## silicon, hydrogen in an interstitial position complexed with substitutional palladium, in its lowest form at each charge
hybrid DFT (HSE06) results
V_rel (q = 0): 1.0 Å3
lowest (most negative or least positive) strain derivative of the formation energy among defect orientations, (001) biaxial tension, q = 0: -111 meV/%
maximum dE_f/dε over defect orientations for biaxial tensile strain in the (001) plane, charge state 0: 61 meV/%
lowest slope of formation energy vs. tensile strain among defect orientations, uniaxial stress along [110], charge 0: -102 meV/%
highest slope of formation energy vs. tensile strain among defect orientations, uniaxial stress along [110], charge 0: 69 meV/%

## amorphous In-Zn-O with In:Zn = 1:5, O atom (bonded to 4 Zn; 3.10 Å from the defect) at an O vacancy holding two H (charge +2; as one H on metal and a hydroxyl; the missing O was bonded to 4 Zn; nearest metals Zn at 1.7 Å, Zn at 2.0 Å, Zn at 2.2 Å, Zn at 2.6 Å and In at 3.1 Å)
DFT (r2SCAN) results
remark: such values missed their lab check; a learned potential made the glass; includes a lasting rearrangement of the glass
¹⁷O NMR quadrupolar coupling parameter C_Q: 3.18 MHz
electric field gradient asymmetry parameter: 0.62

## amorphous In-Ga oxide (In:Ga = 1:5), Ga atom (neighbours O at 1.86, 1.88, 1.90, 1.97 and 2.00 Å; nearest metal Ga at 2.85 Å; 5.46 Å from the defect) at an O vacancy (charge +1; the missing O was bonded to 1 In and 2 Ga; nearest metals In at 2.1 Å, Ga at 2.2 Å, Ga at 2.4 Å, Ga at 2.8 Å and Ga at 2.8 Å)
HSE06 on r2SCAN geometries results
remark: a learned potential made the glass; this form is never the stable one in HSE06
s-orbital spin population in the atom's PAW sphere: 0.002 electrons
α minus β p-electron population in the atom's PAW sphere: 0.002 electrons
local d spin magnetization in the PAW sphere: 0.001 electrons

## Si substituted at the Ni position in non-crystalline Ni55W45, mean over sites
DFT (r2SCAN) results
remark: a learned potential made the glass
Si Bader charge: -0.04 e
QTAIM atomic volume of Si: 12.1 Å3
Si magnetic moment: 0 μB
d_NN of Si: 2.27 Å

## amorphous In-Ga-Zn oxide (In:Ga:Zn = 1:1:4), O atom (bonded to 1 In and 3 Zn; 3.17 Å from the defect) at an O vacancy with one H 3.8 Å away (charge -1; as H on metal; the missing O was bonded to 1 In, 1 Ga and 2 Zn; the metals nearest to the vacant site are Zn at 1.6 Å, In at 1.6 Å, Zn at 2.1 Å, Zn at 2.4 Å and Ga at 2.9 Å)
DFT (r2SCAN) results
remark: not checked against measurements; a learned potential made the glass; it may ionize in a larger cell; metals trap two of the electrons, and in HSE06 such forms are almost never as stable as charge +1; without the cell's charged background, about 0.2 eV higher per unit of positive charge; with the core hole its sign may differ
initial-state oxygen 1s core-electron binding energy minus its mean value in the film without defects: -0.03 eV
O 1s binding energy shift in the initial-state approximation, relative to the same atom without the defect: 0.13 eV

## amorphous indium gallium zinc oxide with an atomic ratio of In:Ga:Zn = 2:3:1, O atom (bonded to 2 In, 1 Ga and 1 Zn; 3.40 Å from the defect) at an O vacancy (charge 0; the missing O was bonded to 2 In and 2 Ga; nearest metals Ga at 1.6 Å, In at 1.8 Å, In at 2.5 Å, Ga at 2.8 Å and Zn at 2.9 Å)
DFT (r2SCAN) results
remark: such values missed their lab check; a learned potential made the glass
¹⁷O NMR quadrupolar coupling parameter C_Q: 1.87 MHz
electric field gradient asymmetry parameter: 0.14

## amorphous In-Ga-O with In:Ga = 1:2, Ga atom (bonded to 5 O; 2.66 Å from the defect) at an O vacancy holding one H (charge +1; as H on metal; the missing O was bonded to 2 Ga; nearest metals Ga at 1.8 Å, Ga at 2.0 Å, Ga at 2.7 Å, In at 3.3 Å and In at 3.6 Å)
DFT (r2SCAN) results
remark: not checked against measurements; a learned potential made the glass; without the cell's charged background, about 0.2 eV higher per unit of positive charge; with the core hole its sign may differ
initial-state gallium 1s core-electron binding energy minus its mean value in the film without defects: -0.04 eV
Ga 1s binding energy shift in the initial-state approximation, relative to the same atom without the defect: 0.05 eV

## hydroxylated monoclinic HfO2(-111), with 2.3 terminal OH, 2.3 bridging OH and 2.3 H2O per nm², surface O atom (bonded to H and Hf, and to Ga of the adsorbate; level with the adsorbate-free surface's top heavy atom) beside the adsorbed product of the step O-H* + GaMe3 → O-GaMe2* + CH4, coverage 0.76 per nm²
r2SCAN ΔSCF on r2SCAN+rVV10 geometries results
remark: its lab check passed, but had no case like this; the product may have lower forms
O 1s BE (vs. E_vac of the adsorbate-free surface, one-point calibration to experiment): 536.42 eV
ΔE_B(O 1s) relative to the substrate line: 1.68 eV
initial-state component of the O 1s binding energy shift with respect to the substrate line: 0.56 eV
O 1s XPS shift due to final-state effects, measured from the substrate's own peak: 1.12 eV

## bare Ge(100), with buckled dimers (p(2×2)), band of the C-H stretch of CH3 bonded to N (the lower in wavenumber of 2 such; one mode per cell) at the reacting site after the step Hf(NEtMe)4 → Hf(NEtMe)3* + NEtMe*, 1.3 nm² cell
DFT (PBEsol) results
remark: not checked against measurements; another conformer than in r2SCAN+rVV10; the product may have lower forms
I_IR per cell (E ⊥ surface): 3.1 km/mol

## the reaction Co(CO)3(NO)* → Co(CO)2(NO)* + CO* on Al/Co-terminated CoAl(110) precovered with 4.4 CH3 per nm², 0.91 nm² cell
rev-vdW-DF2 results
remark: the saddle has no imaginary mode on a rigid slab; the layer rearranges into a higher form than its reference, and a lower one may exist; further bonds break past the saddle
breaking Co-C bond distance at the TS: 2.53 Å
Q_ads^TS (Bader, net): -2.17 e
ΔZPE‡ (forward): 0.00 eV

## the reaction N2H4* → 2 NH2* on Ru(0001) precovered with 1.3 dmbd per nm², 1.59 nm² cell, dmbd: 2,3-dimethylbutadiene
optB88-vdW//rev-vdW-DF2 results
remark: the same calculation in rev-vdW-DF2 missed its lab check on clean surfaces' barriers; the clean surface's cell may differ in width
ΔΔE_TS (covered − clean, each vs. gas phase): 0.39 eV

## β-silicon nitride [P63/m], nitrogen-site vacancy complexed with silicon-site aluminum, on the N site with 3 Si neighbours at a mean 1.73 Å, net spin 1 μB at charge +1 and 0 μB at charge 0
HISS + one-dimensional multiphonon theory with HSE06 coupling results
remark: one charge is never the lowest (negative U); the carrier changes its orbital on the way; from an extrapolated curve; such values missed their lab check badly, and real capture can be far faster
hole capture cross section by direct multiphonon emission at 300 K for the defect in charge state 0: 2.6e-16 cm²